First-principles data

[PBE] Sr2CaF6 [P-3m1], neutral Sr vacancy, 36-atom cell, from the pure elements (remark: doubtful: it includes the strain energy of another functional's geometry): formation energy E_f = 13.6 eV
[SevenNet-0 (machine-learned potential)] BST 50/50 (BaSrTi₂O₆) [Cm], neutral vacancy on the O sublattice (site 3 of 4), 30-atom supercell, elemental reference states: formation energy E_f = 4.9 eV
[PW91] WC-type NbN [P-6m2], neutral B interstitial, 36-atom cell, N-rich (remark: doubtful: it includes the strain energy of another functional's geometry): formation energy E_f = 4.8 eV
[PBE+D3(BJ)] Sb₂STe₂ [R3m], neutral vacancy on the Sb sublattice (3-fold site), 35-atom supercell, elemental reference states: formation energy E_f = 1.7 eV
[LAK] Mg4SiGe [P4/mmm], neutral Mg-on-Si antisite, 24-atom cell, from the pure elements (remark: doubtful: it includes the strain energy of another functional's geometry): formation energy E_f = 2.6 eV
[r2SCAN] ruthenium ditelluride (RuTe₂) [Pa3̄], neutral vacancy on the Ru sublattice, 24-atom supercell, Te-rich conditions: formation energy E_f = 1.4 eV
[PBEsol] InGa₂AlO₆ [Cm], neutral vacancy on the Ga sublattice (site 1 of 2), 30-atom supercell, elemental reference states: formation energy E_f = 9.6 eV
[PW91] In2Cu [Fm-3m], neutral Cu-on-In antisite, 24-atom cell, Cu-rich (remark: doubtful): formation energy E_f = 0.9 eV
[LDA] Sc₂InN₃ [P3̄m1], neutral N interstitial, +3% biaxial strain in the (0001) plane (cubic {111}), 24-atom supercell, referenced to the pure elements: formation energy E_f = 2.5 eV
[PBEsol] Cd₅S₂SeTe₂ [Cm], neutral Se on the S site (site 1 of 2), 30-atom supercell, elemental reference states: formation energy E_f = 0.0 eV
[PBE+D3(BJ)] CsKCl2 [P21/m], neutral Cl vacancy (7-fold site), 32-atom cell, from the pure elements (remark: doubtful: it includes the strain energy of another functional's geometry): formation energy E_f = 4.7 eV
[RPBE] Hf3SnSe2S6, neutral Se vacancy in a sheet, 36-atom cell, from the pure elements (remark: doubtful: it includes the strain energy of another functional's geometry): formation energy E_f = 0.8 eV
[PBE] ScGaN₂ [R3̄m], neutral vacancy on the N sublattice, 28-atom supercell, elemental reference states: formation energy E_f = 3.1 eV
[PBE] InAlO3 [R3m], neutral In vacancy, 35-atom cell, from the pure elements: formation energy E_f = 7.5 eV
[PBE+D3(BJ)] CeOS [P3m1], neutral Ce vacancy (4-fold site), 36-atom cell, from the pure elements (remark: doubtful: it includes the strain energy of another functional's geometry): formation energy E_f = 7.1 eV
[PET-OMat-S (machine-learned potential)] beta-BaZn₂As₂, neutral vacancy on the Zn sublattice, 25-atom supercell, elemental reference states: formation energy E_f = 1.2 eV
[PBEsol] ZnGaPS [R3m], neutral P on the S site, 28-atom supercell, elemental reference states: formation energy E_f = 2.0 eV
[MACE-MPA-0 (machine-learned potential)] Mg₂TiGeO₆ [R3], neutral Mg on the Ti site, 40-atom supercell, elemental reference states: formation energy E_f = 5.4 eV
[PBE] PdAu [R3̄m], neutral vacancy on the Pd sublattice, 32-atom supercell, Au-rich conditions (remark: doubtful: it includes the strain energy of another functional's geometry): formation energy E_f = 1.1 eV
[r2SCAN] InGaO₃ [Cm], neutral vacancy on the O sublattice (site 2 of 6), 30-atom supercell, elemental reference states: formation energy E_f = 2.9 eV
[SevenNet-0 (machine-learned potential)] Pb3S2Se [P-3m1], neutral S-on-Se antisite, 36-atom cell, from the pure elements: formation energy E_f = 0.1 eV
[LDA] MnO [R-3m], neutral O vacancy, 28-atom cell, Mn-rich (remark: doubtful: it includes the strain energy of another functional's geometry): formation energy E_f = 2.2 eV
[PBEsol] PdAgCu₂ [P4/mmm], neutral Cu on the Ag site, 32-atom supercell, elemental reference states: formation energy E_f = -0.1 eV
[PET-OMat-S (machine-learned potential)] Sc₂Pt₃Si₂ [Pbam], neutral Pt on the Si site, 28-atom supercell, elemental reference states: formation energy E_f = 1.2 eV